With HSE06 at r2SCAN's lattice, we obtain for a P substitutional on O (PO) in alpha-Al2O3 (space group R-3c, rhombohedral) (defect charge +1, C1 point symmetry) a P–O bond length at the defect of 1.821 Å.